N-type carriers in calcium carbide (CaC₂) (I4/mmm) was studied in HSE06 + SOC, where its Seebeck coefficient at 600 K and a carrier concentration of 1e+18 cm⁻³ equals -558 μV/K, its Seebeck coefficient at 600 K and a carrier concentration of 1e+19 cm⁻³ equals -361 μV/K, its Seebeck coefficient at 600 K and a carrier concentration of 1e+20 cm⁻³ equals -175 μV/K and its Seebeck coefficient at 600 K and a carrier concentration of 1e+21 cm⁻³ equals -50 μV/K. Within r2SCAN + SOC, holes in Sn5SeS4 (C2/m) (remark: The undoped crystal's own electrons and holes change the coefficient by 10 μV/K or more up to 10¹⁹ per cm³ at 300 K, up to 10²⁰ at 600 K and up to 10²⁰ at 900 K, and the second set's often at heavier doping and lower temperature too. Those values, of which some even have their sign reversed, hang on the gap, and on giving electrons and holes the same relaxation time. r2SCAN usually makes a gap too narrow. HSE06 gives these bands a gap of 0.13 eV) is found to have a Seebeck coefficient at 600 K and a carrier concentration of 1e+18 cm⁻³ of -26 μV/K, a Seebeck coefficient at 600 K and a carrier concentration of 1e+19 cm⁻³ of 41 μV/K, a Seebeck coefficient at 600 K and a carrier concentration of 1e+20 cm⁻³ of 142 μV/K and a Seebeck coefficient at 600 K and a carrier concentration of 1e+21 cm⁻³ of 66 μV/K. N-type carriers in PSr (P6̄2m) was studied in HSE06 + SOC, where its Seebeck coefficient at 600 K and a carrier concentration of 1e+18 cm⁻³ equals -508 μV/K, its Seebeck coefficient at 600 K and a carrier concentration of 1e+19 cm⁻³ equals -314 μV/K, its Seebeck coefficient at 600 K and a carrier concentration of 1e+20 cm⁻³ equals -152 μV/K and its Seebeck coefficient at 600 K and a carrier concentration of 1e+21 cm⁻³ equals -88 μV/K. P-type conduction in gallium(II) sulfide (GaS) (R3̄m) was studied in HSE06 + SOC, where its Seebeck coefficient at 600 K and a carrier concentration of 1e+18 cm⁻³ equals 574 μV/K, its Seebeck coefficient at 600 K and a carrier concentration of 1e+19 cm⁻³ equals 377 μV/K, its Seebeck coefficient at 600 K and a carrier concentration of 1e+20 cm⁻³ equals 187 μV/K and its Seebeck coefficient at 600 K and a carrier concentration of 1e+21 cm⁻³ equals 51 μV/K.